Simulation summary

r2SCAN gives MgGaO(PO4) [C2/c] a shear modulus μ of 91.3 GPa and a Young modulus of 231 GPa.
ab initio molecular dynamics (r2SCAN, at a learned potential's melting point) predicts that In$_4$Tm$_3$Li [P4/mmm, tetragonal] has a volume of the solid at the calculated melting point from ab initio molecular dynamics of 25.23 Å³ per atom.
r2SCAN predicts that ordered Mg$_{0.75}$Zn$_{0.25}$S [Pmn2$_1$, orthorhombic] has a shear modulus μ of 23 GPa and a Young modulus of 62 GPa.
r2SCAN gives the (100) surface of Ti5Si4 [P41212] a surface energy γ of 2.17 J m⁻².
HSE06 gives KCr3O8 [C2/m] a calculated direct gap E$_g$^dir of 3.38 eV, a ρ$_{calc}$ of 2.91 g/cm^3 and a formation energy with respect to competing phases of 5 meV/atom.
PBEsol gives GaTi$_6$Sb [Pm-3, cubic] a ρ(300 K) of 100.3 μΩ-cm.
r2SCAN gives a (001) slab of TaZrSb [I4/mmm, tetragonal] a surface energy γ of 1.01 J m⁻².
r2SCAN+rVV10 gives K$_4$P$_2$O$_6$·4H$_2$O [Cc, monoclinic] a ρ$_{calc}$ of 2.26 g/cm^3, a formation energy with respect to competing phases of 37 meV/atom and an E$_{coh}$ per atom of 4.15 eV atom⁻¹.
r2SCAN+rVV10 gives Sn$_3$Se$_4$ [C2/m, monoclinic] a shear modulus μ of 17 GPa and a Young modulus of 45 GPa.
r2SCAN predicts that a (010) slab of ZrAg$_3$Te$_4$ [Pm, monoclinic] (remark: perhaps lowered by a distortion) has a surface energy γ of 0.14 J m⁻².
the RPA on the bulk modulus (on r2SCAN's orbitals) predicts that Zr$_4$InN$_3$ [P6$_3$/mmc, hexagonal] has a B$_0$ (RPA) of 190 GPa.
r2SCAN predicts that InCoHf$_2$ [C2/m, monoclinic] has an E$_{form}$ of -0.29 eV atom⁻¹.